First-principles data

Task: estimate the TASK result for GaBiIn2S6 in Cm, #8.
Answer: hole mass (harmonic mean over directions) 0.916 m_e

Task: estimate the HSE result for AgMg2GaS4 in I-42m, #121.
Answer: hole mass (harmonic mean over directions) 1.913 m_e

Q: What does r²SCAN give for RbLi2BiBr6 in R-3, #148?
A: The hole mass (harmonic mean over directions) is 2.188 m_e and the highest zone-centre vibration of the computed cell is 247.4 cm⁻¹.

Q: What does GGA-PBEsol give for MgCdGe2As4 in I-4 (remark: doubtful: the gap is so narrow that the bands may be inverted)?
A: The hole mass (harmonic mean over directions) is 0.064 m_e.

Task: estimate the optB88-vdW result for InGa2Al2As5 in I-4m2, #119.
Answer: hole mass (harmonic mean over directions) 0.107 m_e

Q: What does LDA give for Cs2BaSrCl6 in P4/m (remark: doubtful)?
A: The hole mass (harmonic mean over directions) is 2.553 m_e.

Q: What does r²SCAN give for Fr2Ag5AuS4 in C2/m, #12?
A: The hole mass (harmonic mean over directions) is 0.631 m_e, the shear modulus (Hill average) is 6.77 GPa, the Young's modulus (Hill average) is 17.17 GPa, the highest zone-centre vibration of the computed cell is 349.9 cm⁻¹, the Poisson's ratio (Hill average) is 0.268 and the longitudinal speed of sound in a polycrystal is 1.946 km/s.

Task: estimate the GGA-PBEsol result for Rb2CaMgF6 in Fm-3m, #225 (remark: doubtful).
Answer: hole mass (harmonic mean over directions) 3.159 m_e

Q: What does GGA-PBEsol give for YCuSe2 in P2/m?
A: The hole mass (harmonic mean over directions) is 0.304 m_e, the shear modulus (Hill average) is 30.45 GPa, the Young's modulus (Hill average) is 78.51 GPa, the Poisson's ratio (Hill average) is 0.289 and the longitudinal speed of sound in a polycrystal is 4.202 km/s.

Q: What does rSCAN give for LiNbPtCd in F-43m, #216?
A: The hole mass (harmonic mean over directions) is 0.277 m_e.

Task: estimate the MVS result for CaLaPTe in R3m, #160.
Answer: hole mass (harmonic mean over directions) 0.454 m_e

Task: estimate the GGA-PBEsol result for RbNaS in P-6m2, #187.
Answer: hole mass (harmonic mean over directions) 0.777 m_e, shear modulus (Hill average) 9.56 GPa, Young's modulus (Hill average) 24.91 GPa, elastic constant C11 47.50 GPa and elastic constant C12 27.56 GPa

Task: estimate the r²SCAN result for SrCa4CdSe6 in C2/m.
Answer: hole mass (harmonic mean over directions) 0.470 m_e and highest zone-centre vibration of the computed cell 233.6 cm⁻¹

Q: What does r²SCAN give for K2PbGeBr6 in R3, #146?
A: The hole mass (harmonic mean over directions) is 0.301 m_e.

Q: What does OFR2 give for ZnTiO3 in Cmc21, #36?
A: The hole mass (harmonic mean over directions) is 1.946 m_e.

Q: What does BEEF-vdW give for Al7P4Sb2As in P1, #1?
A: The hole mass (harmonic mean over directions) is 0.375 m_e and the energy of mixing from Al7P4Sb3 and Al7P4As3 in the R3 structure is 5.402 meV/atom.

Task: estimate the GGA-PBEsol result for CdZn2In2O6 in R3m.
Answer: hole mass (harmonic mean over directions) 1.033 m_e, shear modulus (Hill average) 36.42 GPa, Young's modulus (Hill average) 100.4 GPa, elastic constant C11 200.5 GPa and elastic constant C12 133.9 GPa

Q: What does vdW-DF3-opt1 give for KNa3C4N4 in Fmm2, #42?
A: The hole mass (harmonic mean over directions) is 3.923 m_e.

Task: estimate the r²SCAN result for ZnGa2SSe3 in P1.
Answer: hole mass (harmonic mean over directions) 0.388 m_e

Task: estimate the r2SCAN+D4 result for BaCdS2O8 in R-3 (remark: doubtful).
Answer: hole mass (harmonic mean over directions) 3.514 m_e

Q: What does optB88-vdW give for Cs2TaSI5 in I4mm, #107?
A: The hole mass (harmonic mean over directions) is 0.808 m_e.

Q: What does PBEsol+D3(BJ)+U give for Be2Mg2Se3Te in R3m?
A: The hole mass (harmonic mean over directions) is 0.379 m_e.

Q: What does PBEsol+D3 give for Al2SeS in R3m?
A: The hole mass (harmonic mean over directions) is 0.457 m_e, the shear modulus (Hill average) is 21.31 GPa, the Young's modulus (Hill average) is 53.16 GPa, the elastic constant C11 is 104.4 GPa and the elastic constant C12 is 28.18 GPa.

Task: estimate the r²SCAN result for KInS2 in R3m, #160 (remark: doubtful).
Answer: hole mass (harmonic mean over directions) 0.836 m_e

Q: What does LDA give for GaScAl3N5 in P1, #1 (remark: doubtful)?
A: The hole mass (harmonic mean over directions) is 2.299 m_e.

Task: estimate the HLE17 result for Zr2Pt2GeSi in R3m, #160.
Answer: hole mass (harmonic mean over directions) 0.439 m_e

Q: What does r²SCAN give for BaSrZnAs2 in Cmc21, #36?
A: The hole mass (harmonic mean over directions) is 0.295 m_e, the shear modulus (Hill average) is 25.38 GPa, the Young's modulus (Hill average) is 63.62 GPa, the Poisson's ratio (Hill average) is 0.253 and the longitudinal speed of sound in a polycrystal is 3.896 km/s.

Task: estimate the vdW-DF3-opt1 result for ReSSe in F-43m, #216.
Answer: hole mass (harmonic mean over directions) 0.533 m_e

Task: estimate the GGA-PBEsol result for PbMg5Se6 in C2/m, #12.
Answer: hole mass (harmonic mean over directions) 0.622 m_e, shear modulus (Hill average) 36.89 GPa, Young's modulus (Hill average) 92.29 GPa, Poisson's ratio (Hill average) 0.251 and longitudinal speed of sound in a polycrystal 4.660 km/s

Q: What does r²SCAN give for Sn2Zn2Se3Te in Cm?
A: The hole mass (harmonic mean over directions) is 0.682 m_e.

Task: estimate the vdW-DF3-opt2 result for CsSrInCl6 in P312, #149 (remark: doubtful).
Answer: hole mass (harmonic mean over directions) 7.951 m_e

Q: What does GGA-PBEsol give for ScGeIO6 in P312, #149?
A: The hole mass (harmonic mean over directions) is 0.548 m_e.